Calculated properties

Calculations on GaAs (F-43m) with Mn replacing 3.12% of the Ga atoms (6.9×10²⁰ cm⁻³) (ordered neutral dopants, r2SCAN lattice parameters of the pristine host, site symmetry -43m) with r²SCAN yield an average linear lattice expansion if the cell were free to relax of 0.048 % and a doping-induced linear strain coefficient β (ε = βN) of 0.70 Å^3.
With r²SCAN, we obtain for BAs (F-43m) with Cd on 1.56% of the B sites (5.7×10²⁰ cm⁻³) (periodic array of neutral dopants, at the undoped r2SCAN lattice) (remark: not checked against measurements) an average linear lattice expansion if the cell were free to relax of 0.427 %, a doping-induced linear strain coefficient β (ε = βN) of 7.48 Å^3 and a calculated ΔE_g from dopant-induced strain only of 0.013 eV.